When the (001) surface plane of WBaN3 (C2/m) (d_slab = 12.4 Å) is calculated with mBEEF, the ionization energy is 3.60 eV.
When zinc-blende AlP (F-43m) is calculated with B3LYP+SOC, the volume is 21.0 Å³/atom.